Calculated properties

Crystal  Symmetry  Functional  Remark  Volume [Å³ per atom]
2H-YCuO2  P6_3/mmc  PET-OMat-S (machine-learned potential)  -  16
In2SnSe5  P1  HISS  -  34
MgBeZn2O4  P3m1  DFT (PBEsol)  -  11
NbMo2Al9  Fmmm  vdW-DF2  -  16
Cu4Sn  I4/m  optB86b-vdW  -  14
MgTa2Zr  P4mm  r²SCAN-L  -  20
NaFePb2O6  R3  optPBE-vdW  doubtful  13
NbNi2Si3  P-4m2  DFT (PBEsol)  -  14
Ta2CrRu  Fm-3m  GAM  -  15
Sc3HfTa2P6  C2/m  HSEsol  -  17
Zr2Ta2Rh  I4/mmm  DFT-LDA  -  18
Rb2Cd2SSe2  C2/m  DFT (PBEsol)  -  31